DFT results

Crystal, System, Functional, Remark, Result
amorphous In-Ga-Zn oxide (In:Ga:Zn = 1:1:2), "In atom (bonded to 6 O; 3.75 Å from the defect) at an O vacancy (charge 0; the missing O was bonded to 1 In and 3 Zn; nearest metals In at 1.6 Å, Zn at 1.8 Å, Zn at 2.3 Å, Zn at 2.4 Å and Ga at 3.6 Å)", HSE06 on r2SCAN geometries, "such values missed their lab check, which had only other elements; a learned potential made the glass; the sign means little, as η is near 1", quadrupole coupling C_Q of ¹¹⁵In -316 MHz
"amorphous mixed oxide of indium, gallium and zinc in the atomic proportions 3:1:2", "In atom (bonded to 6 O at 2.17 to 2.28 Å), quenched, defect-free, sample ID 7", r2SCAN with semicore states, "such values missed their lab check, which had only other elements; a learned potential made the glass", quadrupole coupling C_Q of ¹¹⁵In -86 MHz
In2O3 (amorphous), "In atom (bonded to 5 O at 2.05 to 2.21 Å), quenched, defect-free, sample ID 1", r2SCAN with semicore states, "such values missed their lab check, which had only other elements; a learned potential made the glass; the sign means little, as η is near 1", quadrupole coupling C_Q of ¹¹⁵In 189 MHz
amorphous In-Ga oxide (In:Ga = 1:1), "In atom (bonded to 6 O at 2.06 to 2.30 Å), defect-free, quenched sample 3", HSE06 on r2SCAN geometries, "such values missed their lab check, which had only other elements; a learned potential made the glass", quadrupole coupling C_Q of ¹¹⁵In -287 MHz
"amorphous mixed oxide of indium, gallium and zinc in the atomic proportions 3:1:1", "In atom (bonded to 5 O; to 6 O without the defect; 2.63 Å from the defect) at an O vacancy (charge +2; the missing O was bonded to 3 In; nearest metals In at 2.6 Å, In at 2.6 Å, In at 2.7 Å, In at 3.1 Å and In at 3.5 Å)", LAK on r2SCAN geometries, "such values missed their lab check, which had only other elements; a learned potential made the glass", quadrupole coupling C_Q of ¹¹⁵In 132 MHz
a-In-Ga-O (cation ratio In:Ga = 2:1), "In atom (bonded to 5 O and 1 H; to 5 O without the defect; 2.20 Å from the defect) at interstitial H (charge -1; as H on metal; nearest metals In at 1.8 Å, In at 2.2 Å, In at 2.5 Å, In at 3.0 Å and In at 3.2 Å)", LAK on r2SCAN geometries, "such values missed their lab check, which had only other elements; a learned potential made the glass; usually not the lowest form at this charge; includes a lasting rearrangement of the glass", quadrupole coupling C_Q of ¹¹⁵In 138 MHz
amorphous InGaZnO4 (cooled at 3 K/ps), "In atom (bonded to 6 O; 3.68 Å from the defect) at interstitial H (charge -1; as a hydroxyl; nearest metals Ga at 2.4 Å, Zn at 2.6 Å, Ga at 2.6 Å, In at 2.7 Å and In at 2.9 Å)", LAK on r2SCAN geometries, "such values missed their lab check, which had only other elements; a learned potential made the glass; metals trap two of the electrons, and in HSE06 such forms are almost never as stable as charge +1; includes a lasting rearrangement of the glass", quadrupole coupling C_Q of ¹¹⁵In -210 MHz
a-In-Zn-O (cation ratio In:Zn = 1:3), "In atom (bonded to 6 O at 2.05 to 2.57 Å), quenched, defect-free, sample ID 3", r2SCAN with semicore states, "such values missed their lab check, which had only other elements; a learned potential made the glass", quadrupole coupling C_Q of ¹¹⁵In -304 MHz
amorphous In-Ga oxide (In:Ga = 1:2), "In atom (with a share of the trapped electrons; neighbours O at 2.07, 2.08, 2.11 and 2.19 Å; nearest metal In at 3.15 Å; 3.18 Å from the defect) at interstitial H (charge -1; as a hydroxyl; nearest metals In at 2.4 Å, In at 2.7 Å, In at 2.7 Å, In at 2.8 Å and In at 3.0 Å)", LAK on r2SCAN geometries, "such values missed their lab check, which had only other elements; a learned potential made the glass; it may ionize in a larger cell; metals trap two of the electrons, and in HSE06 such forms are almost never as stable as charge +1; includes a lasting rearrangement of the glass", quadrupole coupling C_Q of ¹¹⁵In -220 MHz; field-gradient asymmetry η 0.46
a-In-Zn-O (cation ratio In:Zn = 1:5), "In atom (bonded to 5 O; 3.55 Å from the defect) at an O vacancy holding two H (charge 0; as two H on metals; the missing O was bonded to 3 In; nearest metals In at 2.0 Å, In at 2.3 Å, In at 2.8 Å, Zn at 3.5 Å and Zn at 3.6 Å)", r2SCAN, "such values missed their lab check, which had only other elements; a learned potential made the glass", quadrupole coupling C_Q of ¹¹⁵In 233 MHz; field-gradient asymmetry η 0.43
"amorphous mixed oxide of indium, gallium and zinc in the atomic proportions 3:2:1", "In atom (bonded to 6 O and 1 H; to 6 O without the defect; 2.00 Å from the defect) at interstitial H (charge -1; as H on metal; nearest metals In at 1.7 Å, In at 2.0 Å, Ga at 2.6 Å, Ga at 2.7 Å and Ga at 3.5 Å)", LAK on r2SCAN geometries, "such values missed their lab check, which had only other elements; a learned potential made the glass; usually not the lowest form at this charge", quadrupole coupling C_Q of ¹¹⁵In 163 MHz
a-In-Zn-O (cation ratio In:Zn = 5:1), "In atom (bonded to 5 O; to 6 O without the defect; 2.44 Å from the defect) at interstitial H (charge -1; as a hydroxyl; nearest metals In at 2.4 Å, In at 2.7 Å, In at 2.7 Å, In at 2.7 Å and In at 2.8 Å)", r2SCAN, "such values missed their lab check, which had only other elements; a learned potential made the glass; it may ionize in a larger cell; metals trap two of the electrons, and in HSE06 such forms are almost never as stable as charge +1", quadrupole coupling C_Q of ¹¹⁵In -273 MHz; field-gradient asymmetry η 0.71
a-In-Zn-O (cation ratio In:Zn = 1:2), "In atom (bonded to 5 O; 3.22 Å from the defect) at an O vacancy holding two H (charge 0; as two H on metals; the missing O was bonded to 4 In; nearest metals In at 2.3 Å, In at 2.6 Å, In at 2.6 Å, In at 2.8 Å and Zn at 3.0 Å)", HSE06 on r2SCAN geometries, "such values missed their lab check, which had only other elements; a learned potential made the glass", quadrupole coupling C_Q of ¹¹⁵In -301 MHz
amorphous In-Zn oxide (In:Zn = 1:1), "In atom (bonded to 6 O at 2.12 to 2.35 Å), defect-free, quenched sample 2", LAK on r2SCAN geometries, "such values missed their lab check, which had only other elements; a learned potential made the glass", quadrupole coupling C_Q of ¹¹⁵In 225 MHz
amorphous In-Ga-Zn oxide (In:Ga:Zn = 1:3:6), "In atom (with a share of the trapped electrons; neighbours O at 2.18, 2.25, 2.32 and 2.45 Å; nearest metal Zn at 2.91 Å; 2.85 Å from the defect) at an O vacancy holding one H (charge -1; as H on metal; the missing O was bonded to 1 In, 1 Ga and 2 Zn; nearest metals Ga at 1.9 Å, Zn at 2.0 Å, Zn at 2.3 Å, In at 2.9 Å and Zn at 3.5 Å)", HSE06 on r2SCAN geometries, "such values missed their lab check, which had only other elements; a learned potential made the glass; it may ionize in a larger cell; metals trap two of the electrons, and in HSE06 such forms are almost never as stable as charge +1", quadrupole coupling C_Q of ¹¹⁵In -285 MHz; field-gradient asymmetry η 0.83
amorphous In-Ga-Zn oxide (In:Ga:Zn = 4:2:3), "In atom (bonded to 4 O at 2.01 to 2.07 Å), defect-free, quenched sample 3", r2SCAN, "such values missed their lab check, which had only other elements; a learned potential made the glass", quadrupole coupling C_Q of ¹¹⁵In 195 MHz; field-gradient asymmetry η 0.12
amorphous In-Ga-Zn oxide (In:Ga:Zn = 2:1:1), "In atom (with a share of the trapped electrons; neighbours O at 2.15, 2.19, 2.41, 2.41 and 2.47 Å; nearest metal In at 2.86 Å; 1.87 Å from the defect) at an O vacancy (charge 0; the missing O was bonded to 3 In and 1 Ga; nearest metals In at 1.5 Å, In at 1.9 Å, Ga at 2.4 Å, In at 2.8 Å and Zn at 3.2 Å)", r2SCAN, "such values missed their lab check, which had only other elements; a learned potential made the glass; includes a lasting rearrangement of the glass", quadrupole coupling C_Q of ¹¹⁵In -344 MHz; field-gradient asymmetry η 0.43
amorphous In-Ga-Zn oxide (In:Ga:Zn = 5:1:3), "In atom (bonded to 5 O; to 6 O without the defect; 2.33 Å from the defect) at an O vacancy (charge 0; the missing O was bonded to 3 In and 1 Ga; nearest metals In at 2.0 Å, In at 2.1 Å, In at 2.3 Å, Ga at 2.6 Å and In at 3.5 Å)", LAK on r2SCAN geometries, "such values missed their lab check, which had only other elements; a learned potential made the glass; it may ionize in a larger cell", quadrupole coupling C_Q of ¹¹⁵In -167 MHz
amorphous In-Ga-Zn oxide (In:Ga:Zn = 1:2:1), "In atom (bonded to 5 O; 3.94 Å from the defect) at an O vacancy (charge 0; the missing O was bonded to 1 In, 2 Ga and 1 Zn; nearest metals Ga at 1.6 Å, In at 1.7 Å, Ga at 2.5 Å, Zn at 2.6 Å and In at 3.8 Å)", r2SCAN, "such values missed their lab check, which had only other elements; a learned potential made the glass", quadrupole coupling C_Q of ¹¹⁵In 307 MHz; field-gradient asymmetry η 0.35
a-In-Ga-O (cation ratio In:Ga = 1:5), "In atom (bonded to 5 O; to 6 O without the defect; 2.52 Å from the defect) at interstitial H (charge -1; as a hydroxyl; nearest metals Ga at 2.4 Å, Ga at 2.4 Å, In at 2.5 Å, In at 2.6 Å and Ga at 3.0 Å)", LAK on r2SCAN geometries, "such values missed their lab check, which had only other elements; a learned potential made the glass; metals trap two of the electrons, and in HSE06 such forms are almost never as stable as charge +1", quadrupole coupling C_Q of ¹¹⁵In -263 MHz
"amorphous mixed oxide of indium, gallium and zinc in the atomic proportions 5:1:6", "In atom (bonded to 4 O at 2.05 to 2.12 Å), quenched, defect-free, sample ID 4", LAK on r2SCAN geometries, "such values missed their lab check, which had only other elements; a learned potential made the glass", quadrupole coupling C_Q of ¹¹⁵In 172 MHz
amorphous In-Ga-Zn oxide (In:Ga:Zn = 10:1:1), "In atom (bonded to 5 O at 2.08 to 2.19 Å), defect-free, quenched sample 1", r2SCAN, "such values missed their lab check, which had only other elements; a learned potential made the glass", quadrupole coupling C_Q of ¹¹⁵In 176 MHz; field-gradient asymmetry η 0.14
amorphous In-Ga oxide (In:Ga = 3:1), "In atom (bonded to 5 O; to 6 O without the defect; 3.83 Å from the defect) at interstitial H (charge -1; as H on metal; nearest metals In at 1.9 Å, In at 2.0 Å, Ga at 2.8 Å, Ga at 3.2 Å and In at 3.4 Å)", LAK on r2SCAN geometries, "such values missed their lab check, which had only other elements; a learned potential made the glass; usually not the lowest form at this charge", quadrupole coupling C_Q of ¹¹⁵In 130 MHz
"amorphous mixed oxide of indium, gallium and zinc in the atomic proportions 1:1:4", "In atom (bonded to 6 O at 2.11 to 2.59 Å), quenched, defect-free, sample ID 2", r2SCAN, "such values missed their lab check, which had only other elements; a learned potential made the glass", quadrupole coupling C_Q of ¹¹⁵In 234 MHz; field-gradient asymmetry η 0.16